Simulation summary

crystal	symmetry	case	theory	remark	result
amorphous In-Ga-Zn oxide (In:Ga:Zn = 1:4:1)	-	O atom (bonded to 1 In, 2 Ga and 1 Zn; 3.28 Å from the defect) at interstitial H (charge +1; as a hydroxyl; nearest metals Ga at 2.4 Å, Zn at 2.5 Å, Ga at 3.1 Å, Ga at 3.2 Å and Ga at 3.3 Å)	LAK on r2SCAN geometries	such values missed their lab check; a learned potential made the glass; includes a lasting rearrangement of the glass; the sign means little, as η is near 1	quadrupole coupling C_Q of ¹⁷O -1.44 MHz
amorphous 1:2:1 indium-gallium-zinc oxide	-	O atom (bonded to 3 Ga at 1.88 to 1.95 Å), quenched structure 7, no defects	LAK on r2SCAN geometries	such values missed their lab check; a learned potential made the glass	quadrupole coupling C_Q of ¹⁷O 5.98 MHz
R3m phase of InGaZnO₄ with tungsten impurities occupying 6.25% of the zinc lattice sites (7.7×10²⁰ per cm³)	-	layered host with Ga and Zn in separate planes, neutral periodic dopants, undoped r2SCAN lattice kept, Wyckoff site symmetry 3m, no SOC	LAK on r2SCAN geometries	the same calculation in HSE06 missed its lab check	theoretical change in the band gap on doping (between the host-like band edges) 0.046 eV
initially bare 4H-SiC(11-20) after adsorption of 3.7 I per nm²	-	reaction 1/2 I2(g) → I(surface), surface area of 1.07 nm² per cell	RPBE//r2SCAN+rVV10	r2SCAN+rVV10 missed its lab check on metals	mean reaction energy (from zero up to this coverage) -0.94 eV; mean reaction energy (from 1.9 per nm² up to this coverage) -0.92 eV
ruthenium atom replacing tellurium in a free-standing 2H-MoTe₂ monolayer	-	-	rev-vdW-DF2	-	most stable charge with Fermi level in mid gap 0.00 e
alpha-aluminium oxide	R-3c	Hf substituting for Al paired with an O-site vacancy, charge -2, spin 1/2, about C1 symmetry, nucleus: Al with 6 O at 1.79 to 2.00 Å, 3.0 Å from the atom with the most spin	r2SCAN on HSE06 geometries	the isotropic part lacks core polarization	isotropic ²⁷Al hyperfine coupling a 25.7 MHz; axial ²⁷Al hyperfine coupling b (A∥ = a + 2b) 0.90 MHz
F-43m GaP with [Zn_Ga] = 1.5×10²¹ cm⁻³ (6.25% of Ga sites)	-	neutral dopants on a regular lattice, r2SCAN cell of the dopant-free crystal, SOC off	LAK on r2SCAN geometries	not checked against measurements	band velocity relative to the undoped band's (corrected for the array's band folding, at the Fermi surface) 0.98; spectral weight kept by the unfolded band (at the Fermi surface) 85 %; share of the band on Zn (at the Fermi surface) 5.4 %; share of the band on the replaced atom before doping (at the Fermi surface) 1.7 %
GaAs (gallium monoarsenide)	-	Pd substituting for Ga, charge -1, spin 1, about C3v symmetry, nucleus: Ga with 4 As at 2.45 to 2.47 Å, 3.95 Å from the atom with the most spin, mean of 6 alike	r2SCAN on HSE06 geometries	the ground state is unsure; sensitive to the k-mesh; the isotropic part lacks core polarization; in a test radical the isotropic part was over 25% off the all-electron value	isotropic ⁶⁹Ga hyperfine coupling a 24.7 MHz; axial ⁶⁹Ga hyperfine coupling b (A∥ = a + 2b) 2.78 MHz
a-In-Zn-O (cation ratio In:Zn = 5:1)	-	In atom (bonded to 5 O; 3.72 Å from the defect) at an O vacancy (charge +2; the missing O was bonded to 3 In; nearest metals In at 2.5 Å, In at 2.6 Å, In at 2.6 Å, In at 3.4 Å and In at 3.4 Å)	DFT (r2SCAN)	not checked against measurements; a learned potential made the glass; without the cell's charged background, about 0.2 eV higher per unit of positive charge; with the core hole its sign may differ	initial-state In 1s binding-energy shift (relative to its element's mean in the defect-free film) 0.27 eV; initial-state In 1s binding-energy shift (relative to the same atom without the defect) 0.37 eV
tetragonal Ti₂N (dititanium nitride)	P4₂/mnm	Rh substituting for Ti	PBEsol on r2SCAN geometries	not checked against measurements	solution energy (against bulk Rh and bulk Ti) 2.08 eV
amorphous InGaZnO4 of low density (5.24 g/cm³)	-	In atom (with a share of the trapped electrons; neighbours O at 2.10, 2.17, 2.20, 2.24 and 2.32 Å; nearest metal In at 2.86 Å; 1.98 Å from the defect) at an O vacancy with one H 2.6 Å away (charge -1; as H on metal; the missing O was bonded to 2 In and 2 Zn; the metals nearest to the vacant site are In at 1.6 Å, In at 2.0 Å, Zn at 2.2 Å, Zn at 2.3 Å and Ga at 3.4 Å)	DFT (r2SCAN)	a learned potential made the glass; metals trap two of the electrons, and in HSE06 such forms are almost never as stable as charge +1	gain of s electrons in the atom's sphere (relative to the same atom without the defect) 0.05
clean RuAl(110) surface	-	ordered monolayer of the phosphonic acid C6H2F5O3P (R-PO(OH)2 → RPO3H* + ½ H2, R = pentafluorophenyl), 1-molecule cell, 2.66 molecules/nm²	rev-vdW-DF2	this kind of calculation missed its lab check; r2SCAN+rVV10's magnetism here may be an artefact	monolayer thickness (from the uncoated surface's top atom to the molecules', not counting H) 8.5 Å
clean Cu(100)	-	ordered monolayer of the phosphonic acid C11H23O3P (R-PO(OH)2 → RPO3H* + ½ H2, R = undec-10-enyl), 2-molecule cell, 5.26 molecules/nm²	rev-vdW-DF2	this kind of calculation missed its lab check; such changes were mostly too negative; a proton has passed between the heads, so the equation gives their average form	change in work function on coating -0.56 eV
fluorinated monoclinic HfO2(-111), with 18.3 F per nm²	-	reaction Hf* + 4 F* + 3 Htfac(g) → Hf vacancy + HfF(tfac)3(g) + 3 HF(g) (tfac = trifluoroacetylacetonate) at a top Hf atom (originally bonded to 6 F; already out on the surface, 6.3 Å from its lattice site), in a rebuilt form of the surface, 1.31 nm² cell	ωB97M-V//r2SCAN+rVV10	r2SCAN+rVV10 missed its lab check on which materials etch; the surface has many rebuilt forms, and lower ones may exist; the surface is metastable, as it has a lower form	overall reaction energy per atom removed 1.85 eV
hydroxylated monoclinic HfO2(001), with 7.6 bridging OH per nm²	-	C atom (bonded to 3 H and N; one of 2 alike) of intact adsorbed HNMe2, coverage 0.95 per nm²	r2SCAN+rVV10	-	shortest bond length C-H 1.09 Å; longest bond length C-H 1.10 Å; bond length C-N 1.48 Å; height above the adsorbate-free surface's top heavy atom 1.6 Å
one Ca atom on free-standing graphene with a six-atom hole (one ring) whose 6 rim atoms each carry one F	-	-	r2SCAN+rVV10	not checked against measurements; a trap on the path costs more to leave; leaving the opening costs more	barrier to pass through the sheet from where it lands 0.01 eV
TaN(001)/a-HfO₂/TaN(001) (+4.8 O/nm²)	-	added N atom (bonded to 2 Ta at 1.87 to 2.00 Å and 1 Hf at 2.12 Å; 1.6 Å into the amorphous HfO2 from the electrode's outer plane) at interstitial N (1.6 Å into the amorphous HfO2 from the electrode's outer plane) in a stack	r2SCAN ΔSCF	atoms' shifts narrowly missed their lab check; one small model of the interface; the stack has a lower, rebuilt form; includes a wider rearrangement of the stack	core-level N 1s binding energy (from the Fermi level, calibrated to one measured line) 396.00 eV; core-level N 1s binding-energy shift (relative to the mean line inside the electrode without the defect) -2.03 eV
cubic Y2O3	Ia-3	Al on Y's site next to F on O's site, charge -1, on the Y site with 6 O at 2.25 to 2.33 Å	DFT (r2SCAN)	such values missed their lab check	initial-state O 1s binding-energy shift from the perfect crystal (one atom 3.8 Å from the defect's centre, the higher in value of 2 sorts there) -0.08 eV; initial-state O 1s binding-energy shift from the perfect crystal (one atom 4.1 Å from the defect's centre) -0.10 eV; initial-state O 1s binding-energy shift from the perfect crystal (one atom 4.8 Å from the defect's centre) -0.35 eV; initial-state O 1s binding-energy shift from the perfect crystal (one atom 4.9 Å from the defect's centre) -0.36 eV; initial-state O 1s binding-energy shift from the perfect crystal (one atom 5.1 Å from the defect's centre) -0.39 eV
β-gallia	C2/m	In substituting for Ga paired with interstitial Li, charge +1, on the Ga site with 6 O at 1.94 to 2.07 Å, atom: O with 1 Li at 1.81 Å, 2 Ga at 1.86 to 2.02 Å and 1 In at 2.12 Å, 1.8 Å from the defect	DFT (r2SCAN)	-	Bader charge of O (ground state) -1.33 e; change in the Bader charge of O (from the perfect crystal) -0.03 e
amorphous SiO2 with 4.1 OH per nm²	-	etch step (*O)3SiF + CF4(g) → (*O)2SiF2 + *OCF3 (CF4 breaking the Si-O back bond), at the Si that starts bonded to F at 1.58, O at 1.60, O at 1.61 and O at 1.63 Å, whose 1.63 Å bond breaks, 1.45 nm² cell	transition-state theory on HSE06-D3(BJ)//r2SCAN+rVV10	r2SCAN+rVV10 missed its lab check on barriers; one patch of a glass that a learned potential made; one site of one small amorphous model; the reference surface relaxed to a lower form; the surface is metastable, as it has a lower form	log10 of the rate of crossing the barrier in s⁻¹ (from the gas at 1 Torr, per free site, 25 °C) -50.2; log10 of the rate of crossing the barrier in s⁻¹ (from the gas at 1 Torr, per free site, 250 °C) -27.7; log10 of the rate of crossing the barrier in s⁻¹ (from the gas at 1 Torr, per free site, 600 °C) -15.5; log10 of the rate constant of crossing the barrier in s⁻¹ (from the adsorbed state, 25 °C) -43.7; log10 of the rate constant of crossing the barrier in s⁻¹ (from the adsorbed state, 250 °C) -19.8; log10 of the rate constant of crossing the barrier in s⁻¹ (from the adsorbed state, 600 °C) -7.1
β-Si3N4(0001) with 6.0 Si-H and 6.0 NH per nm²	-	etch step (*N)2(*NH)SiH + HF(g) + HF(g) → (*N)2(*NH)SiF + HF(g) + H2(g) (HF replacing H, with a second HF as the proton's relay), 1.50 nm² cell	rev-vdW-DF2//r2SCAN+rVV10	not checked against measurements	co-adsorption energy of both molecules before reaction (negative if bound) -0.98 eV; reaction energy (from the separated reactants to the separated products) -1.49 eV; reaction energy (from the separated reactants to the adsorbed products, before desorption) -1.90 eV; desorption energy of both gaseous products 0.41 eV
free-standing (010) slab of polar orthorhombic (Pca21) ZrO₂ with 6 cation layers	-	polar axis ∥ c, double-sided HF adsorption at 2 per 27 Å² per face	HSE06 on r2SCAN+rVV10 geometries	this method missed its lab check; sensitive to the arrangement of H; the k-mesh can miss a band edge	ionisation energy (from the bulk band edge, mean of both faces) 8.77 eV
Rh(acac)(cod) adsorbed on Rh(211) precovered with 7.9 O per nm²	-	1.78 nm² cell, acac: acetylacetonate, cod: 1,5-cyclooctadiene	rev-vdW-DF2	the surface itself rearranges	net Bader charge on the adsorbate 0.43 e; work function change on adsorption -1.08 eV; highest harmonic wavenumber of the adsorbate 3070 cm-1
near-interface V_Si at SiO₂/relaxed Si₀.₅Ge₀.₅(001)	-	0.8 Å into the Si0.5Ge0.5 from interface 2, at a site bonded to 1 Ge + 2 O + 1 Si	hybrid DFT (HSE06)	one site in one model; the defect moves or rebonds away from this site; this method missed its lab check	vertical level above valence band of Si0.5Ge0.5 (charge -1 to -2) 0.76 eV; relaxation energy after the vertical transition (charge -1 to -2) 0.13 eV; vertical level above valence band of Si0.5Ge0.5 (charge -2 to -1) 0.45 eV; relaxation energy after the vertical transition (charge -2 to -1) 0.18 eV; mass-weighted displacement ΔQ between the charge states (-1/-2) 3.9 amu^½ Å